Calculated properties

## free-standing (001) slab of polar orthorhombic (Pca21) HfO2 with 4 cation layers, polar axis c, 1×2 cell, with 1 × (O²⁻ added on the positive face and O²⁻ taken off on the negative face) per 52 Å² cell, faces named by its polarization as cut
r2SCAN on r2SCAN+rVV10 geometries results
remark: not checked against measurements
parent bulk phase energy with the monoclinic (P21/c) bulk set to zero: 61.7 meV per cation